Computed values

At the r2SCAN+rVV10 level, BeC4O4·4H2O (space group Cmcm) shows a density-of-states mass of conduction electrons of 3.5 m_0, an effective DOS Nc (T = 300 K) of 1.6e+20 cm⁻³, a splitting between the lowest and second-lowest conduction bands of 0.00 eV, an effective hole mass of 8.2 m_0, a hole DOS mass mdh of 15 m_0 and an effective valence band density of states (300 K) of 1.4e+21 cm⁻³.
At the r2SCAN+rVV10 level, Sr2La4Bi3O2 (space group I4/mmm) shows a distance between the nearest lanthanum and oxygen atoms of 2.51 Å, a distance between the nearest strontium and oxygen atoms of 2.56 Å, a distance between the nearest lanthanum and bismuth atoms of 3.32 Å and a distance between the nearest strontium and bismuth atoms of 3.45 Å.
According to r2SCAN+rVV10, monoclinic Li2AgYBr6 (space group #5) has a principal EFG component Vzz at the Ag site of -0.96 ×10²¹ V/m², an Ag quadrupolar asymmetry parameter ηQ of 0.95, a principal EFG component Vzz at the Y site of 1.54 ×10²¹ V/m² and an Y quadrupolar asymmetry parameter ηQ of 0.38.
According to r2SCAN, cubic Au2TiAl (space group #225) has a mean net atomic charge of Au from Bader analysis of -1.58 e, a mean net atomic charge of Ti from Bader analysis of 1.53 e and a mean net atomic charge of Al from Bader analysis of 1.64 e.